Simulation summary

1. orthorhombic intermetallic MnNi5 [Amm2, No. 38]: r2SCAN energy of formation -0.05 eV per atom
2. rhombohedral Na2HfWO6 (sodium hafnium tungsten oxide) [R-3, No. 148]: r2SCAN energy of formation -2.74 eV per atom